DFT results

| Formula | Symmetry | Theory | Density of states within about 0.4 eV of the Fermi level [states/eV per atom] |
|---|---|---|---|
| YTeO | Cmce | SCAN+rVV10 | 0.193 |